Mo₂PuLi₂O₁₀ (space group No. 2) was studied in r²SCAN+U, where its saturation magnetisation μ_0M_s equals 0.10 T.
Within r²SCAN, CoSn3 (space group P21/m) is found to have a saturation magnetisation μ_0M_s of 0.13 T and a spin polarization at EF of 4 %.
Ti₄RhS₈ (space group No. 12) was studied in r²SCAN, where its saturation magnetisation μ_0M_s equals 0.025 T and its spin polarization at EF equals -19 %.
Within r²SCAN+U, Mn₅Cd₃Cl₁₆ (space group No. 8) is found to have a saturation magnetisation μ_0M_s of 0.10 T.
Within r²SCAN, MgCu₂K₃F₉ (space group No. 123) is found to have a saturation magnetisation μ_0M_s of 0.12 T and a spin polarization at EF of -100 %.
Mn₂AgK₃Cl₉ (space group No. 164) was studied in r²SCAN+U+rVV10, where its saturation magnetisation μ_0M_s equals 0.28 T and its spin polarization at EF equals 100 %.
Within r²SCAN+rVV10, U₃LiRb₃Se₈ (space group No. 166) is found to have a saturation magnetisation μ_0M_s of 0.15 T.
Within r²SCAN, RuSc₃C₃ (space group No. 63) is found to have a saturation magnetisation μ_0M_s of 0.041 T and a spin polarization at EF of 3 %.